Simulation summary

crystal; case; theory; remark; quadrupole coupling C_Q of ⁷¹Ga [MHz]; field-gradient asymmetry η
InGaZnO4 in a low-density amorphous state at 4.75 g/cm³; "Ga atom (bonded to 4 O; 3.39 Å from the defect) at interstitial H (charge -1; as a hydroxyl; nearest metals Ga at 2.4 Å, Zn at 2.6 Å, In at 2.8 Å, Zn at 3.3 Å and Zn at 3.4 Å)"; r²SCAN; "such values missed their lab check; a learned potential made the glass; metals trap two of the electrons, and in HSE06 such forms are almost never as stable as charge +1; includes a lasting rearrangement of the glass"; 17.1; 0.22